DFT results

alpha-quartz SiO2 [P3221], P on Si's site next to S on O's site, charge 0, spin 1/2, about C1 symmetry, nucleus: O with 2 Si at 1.61 Å, 4.81 Å from the atom with the most spin; r2SCAN on HSE06 geometries (remark: this charge is never the stable one; in a test radical the isotropic part was over 25% off the all-electron value); isotropic hyperfine interaction with the oxygen-17 nucleus -10.1 MHz; ¹⁷O anisotropic HFCC A_aniso (A∥ = A_iso + 2A_aniso) -1.78 MHz
GaN, complex formed by Be substituting for Ga and Be substituting for Ga, charge -1, spin 1/2, about Cs symmetry, nucleus: N with 4 Ga at 1.94 to 1.96 Å, 3.0 Å from the atom with the most spin, mean of 2 alike; r2SCAN on HSE06 geometries; e²Qq/h (¹⁴N) -0.12 MHz; local spin population from Voronoi analysis 0.034 electrons
overlayer of CH3C on Al-terminated NiAl(100), periodic surface cell of 1.0 square nanometres; rev-vdW-DF2 (remark: not checked against measurements; a forced packing, past saturation); integral formation energy per adsorbate at 12.1 nm⁻², CH4(g)/H2(g) references 3.19 eV
amorphous In-Ga-Zn oxide (In:Ga:Zn = 1:1:2), O atom (bonded to 1 In, 1 Ga and 1 Zn; to 1 In, 1 Ga and 2 Zn without the defect; 2.54 Å from the defect) at an O vacancy (charge 0; the missing O was bonded to 2 In, 1 Ga and 1 Zn; nearest metals Ga at 1.6 Å, In at 1.9 Å, Zn at 2.3 Å, In at 2.7 Å and Ga at 3.0 Å); r²SCAN (remark: not checked against measurements; a learned potential made the glass; includes a lasting rearrangement of the glass; with the core hole its sign may differ); O 1s XPS binding energy shift (initial-state approximation) referenced to the mean of all O sites in the defect-free film 0.22 eV; O 1s binding energy shift without final-state effects, relative to the same atom in the absence of the defect -0.09 eV
CoAl [Pm-3m], bound P–vacancy pair, with the vacancy on the Co site,, P adjacent to 8 Al and 6 Co; r²SCAN (remark: run without spin, though r2SCAN would give the crystal moments); P Bader charge -1.94 e; P Bader volume 19.5 Å^3
an Al vacancy near the interface of Al2O3 on Al0.25Ga0.75N(0001), 0.8 Å into the Al0.25Ga0.75N from interface 1, the Ga face, (0001), of Al0.25Ga0.75N against Al2O3, at a site bonded to 3 N + 1 O; HSE06 (remark: one site in one model; a metastable level; includes a wider rearrangement of the stack; not converged with the cell's size; this method missed its lab check); defect transition level (+2/-1) above E_V of Al0.25Ga0.75N 1.80 eV
amorphous In-Ga-Zn oxide (In:Ga:Zn = 1:2:1), In atom (bonded to 6 O at 2.09 to 2.36 Å), defect-free, quenched sample 5; LAK on r2SCAN geometries (remark: such values missed their lab check, which had only other elements; a learned potential made the glass); ¹¹⁵In NMR quadrupolar coupling parameter C_Q 237 MHz
transition state in the aqueous cleavage of the Si-O bond of SiH(CH3)2-OSiH3 (a cluster model of a silylated oxide or low-k film) by H3PO4, 3 further explicit waters, etchant at 1 mol/L, direct path with no adduct; at this point: Si-O forms, Si-O breaks and 2 H transfers; B3LYP-D4/C-PCM; r(Si–O_leaving) 1.886 Å; magnitude of the unstable-mode frequency 495 cm⁻¹; length of the partially formed Si-O bond 2.077 Å; ∠(forming bond, bond to LG) 169 degrees